## gaseous MgBr2, name: magnesium dibromide
r2SCAN-D4//ωB97X-D3(BJ) results
remark: this method's mean absolute error is over its lab check's limit
vertical IE: 10.07 eV

## gaseous AlMe2(NSi2H6), name: (disilylamido)dimethylaluminium
r2SCAN-D4//ωB97X-D3(BJ) results
remark: not checked against measurements
adiabatic ionization energy (AIE): 8.51 eV
EA_adiab: 0.41 eV
anion VDE: 1.33 eV

## amorphous SiO2 surface with an OH density of 4.1 nm⁻², reaction O-H* + O-SiCl3* → (O)2SiCl2* + HCl (later ligand exchange; following O-H* + SiCl4 → O-SiCl3* + HCl; the grafted Si is bonded to one O of the surface), 1.45 nm² slab cell
transition-state theory on ωB97M-V//r2SCAN+rVV10 results
remark: r2SCAN+rVV10 missed its lab check on barriers; one patch of a glass that a learned potential made
common logarithm of the reaction rate constant over the barrier (s⁻¹) at T = 100 °C: -4.2
common logarithm of the reaction rate constant over the barrier (s⁻¹) at T = 200 °C: -0.9
common logarithm of the reaction rate constant over the barrier (s⁻¹) at T = 300 °C: 1.1
common logarithm of the reaction rate constant over the barrier (s⁻¹) at T = 400 °C: 2.6

## W substituting for Ti at the (113) twin boundary in C54 TiSi2, most stable site, one solute atom per 0.72 nm², with a the shortest axis and c the longest
r²SCAN results
smallest W-Si spacing around the W solute: 2.47 Å
smallest W-Ti spacing around the W solute: 3.11 Å
atoms-in-molecules (AIM) charge of the W solute atom: -0.01 e
Voronoi volume of the W solute: 14.3 Å³

## bare Ru(0001) slab, Cl atom (bonded to Mo) of intact adsorbed MoCl5, areal coverage of 0.99 per square nanometer
r2SCAN on r2SCAN+rVV10 geometries results
remark: a charge-transfer final state, so the main line may lie higher
Bader charge on Cl in the core-hole state, including the charge of the hole: 0.02 e
adsorbate Bader electron gain in the core-hole state (overstates charge transfer): 0.88

## bond scission in SiClN(C(CH3)(NCH(CH3)2))(CH(CH3)2)* giving iPr-amd* + SiCl* on CoSi2(110) with mixed Co/Si termination, iPr-amd: N,N'-diisopropylacetamidinate
RPBE//rev-vdW-DF2 results
remark: not checked against measurements
ΔE of reaction with adsorbates at infinite separation: -1.02 eV

## C2H6(ads) → C2H5(ads) + H(ads) on Si-terminated NbSi2(10-12)
harmonic transition-state theory on RPBE//rev-vdW-DF2 results
remark: the reactant is unbound in this method, so this means little
log10(k_f/s⁻¹) at 200 °C: -2.7
log10(k_f/s⁻¹) at 300 °C: -0.4
log10(k_f/s⁻¹) at 400 °C: 1.3

## interstitial H near the interface of amorphous HfO2 on amorphous InGa3Zn2O8, 0.9 Å into the amorphous InGa3Zn2O8 from interface 1, bonded to 1 O at charge +1, bonded to 1 O at charge -1
TASK results
remark: one site in one model; one charge is only metastable; includes a wider rearrangement of the stack; the H stays a proton, with its electrons on the stack's own atoms; the same calculation in HSE06 missed its lab check
ε(+1/0) − E_VBM, a-InGa3Zn2O8: 4.39 eV